With MACE-MPA-0 (machine-learned potential), we obtain for YbFCl (P4/nmm) (under an applied pressure of 12 GPa) a cell volume per atom of 14.5 Å3/atom.
Calculations on potassium barium tin iodide (K₂BaSnI₆) (R3) with PBEsol yield a cell volume per atom of 47.2 Å3/atom.
With PBEsol, we obtain for Ti₄C₃O (Cmmm) a cell volume per atom of 9.8 Å3/atom.
With rev-vdW-DF2, we obtain for TaSn₃S₂Se₆ (P3m1) (under an applied pressure of 1.5 GPa) a cell volume per atom of 23.4 Å3/atom.
Calculations on Ca6AlSnO2 (Fm-3m) (+3% biaxial strain in the (001) plane) with r²SCAN yield a cell volume per atom of 23.1 Å3/atom.
Calculations on In₄PBi₂Sb (I4̄) with PET-OMAD-S (machine-learned potential) yield a cell volume per atom of 33.4 Å3/atom.
Calculations on the Ta-Os compound Ta₃Os (Pm3̄n) (-1.5% strain applied along the [110] axis) with PBEsol yield a cell volume per atom of 16.6 Å3/atom.
Calculations on GeTe₂ (I4/mcm) with PBEsol yield a cell volume per atom of 26.7 Å3/atom.